Calculated properties

Ba2TiS2Te2 in I4/mmm
functional: AM05
remark: doubtful: it includes the strain energy of another functional's geometry
formation energy: -1.70 eV per atom

Pb₃CdSe₂Te₂ in No. 160
functional: mBEEF
remark: doubtful: it includes the strain energy of another functional's geometry
formation energy: -0.43 eV per atom

ScAlSi in No. 63
functional: r2SCAN
formation energy: -0.62 eV per atom

CaSbAsO6 in P312
functional: OFR2
formation energy: -1.87 eV per atom

InBi in I4/m
functional: MACE-MPA-0 (machine-learned potential)
formation energy: 0.02 eV per atom

Ge3Si6C in R3m
functional: HSE06
formation energy: 0.25 eV per atom

FrPbF₃ in No. 161
functional: PET-MAD-S 1.6 (machine-learned potential)
remark: doubtful
formation energy: -2.74 eV per atom

Mg₂Sn₃PbAs₄ in No. 6
functional: r2SCAN
formation energy: -0.27 eV per atom

VTiWSi₆ in No. 3
functional: PBEsol
formation energy: -0.57 eV per atom

Cd2Mg3ZnTe6 in P1
functional: HSE06
formation energy: -0.82 eV per atom

NiAlGe in No. 216
functional: PBEsol
formation energy: -0.45 eV per atom

Bi₂Sb₂S₃Te₃ in No. 166
functional: r2SCAN+D3(BJ)
formation energy: -0.30 eV per atom

LaRhH6 in R-3m
functional: PBEsol
formation energy: -0.52 eV per atom

SrNiSeO₆ in No. 149
functional: r2SCAN+rVV10
formation energy: -1.51 eV per atom

InGa in No. 123
functional: RPA@r2SCAN
formation energy: 0.09 eV per atom

LaCa in No. 166
functional: RPA@r2SCAN
formation energy: 0.08 eV per atom

Hg3Sb2AsP3 in P31m
functional: HSE06+D3(BJ)
remark: doubtful: it relaxed to a cell whose proportions differ from the given one's by over 8%
formation energy: 0.15 eV per atom

CsHg₂GaSe₄ in No. 23
functional: LDA
remark: doubtful: it includes the strain energy of another functional's geometry
formation energy: -0.53 eV per atom

Hf₂TiS₃Se₃ in No. 156
functional: MACE-MPA-0 (machine-learned potential)
remark: doubtful: it includes the strain energy of another functional's geometry
formation energy: -1.36 eV per atom

Lu3ScS4F4 in I4mm
functional: SevenNet-0+D3(BJ) (machine-learned potential)
formation energy: -3.03 eV per atom

La6MnZnN2 in I4/mmm
functional: r2SCAN
remark: doubtful
formation energy: -0.65 eV per atom

ZrAs in P63/mmc, started as NiAs type
functional: r2SCAN
formation energy: -1.28 eV per atom

ScZrRuFe in No. 216
functional: AM05
formation energy: -0.37 eV per atom

Cs₂SI₂Cl₂Br₂ in No. 69
functional: r2SCAN+D3(BJ)-ATM
remark: doubtful: it includes the strain energy of another functional's geometry
formation energy: -1.18 eV per atom